Calculated properties

Formula & System & Functional & Remark & ¹⁷O quadrupole coupling constant (C_Q) [MHz] & Asymmetry parameter of the nuclear quadrupole interaction \\
\hline
amorphous InGaZnO4 cooled from the melt at 270 K/ps & O atom (bonded to 2 In and 2 Zn; 2.79 Å from the defect) at interstitial H (charge +1; as a hydroxyl; nearest metals Zn at 2.4 Å, In at 2.6 Å, Ga at 2.6 Å, In at 2.8 Å and In at 2.9 Å) & r2SCAN meta-GGA & such values missed their lab check; a learned potential made the glass & -0.90 & 0.86 \\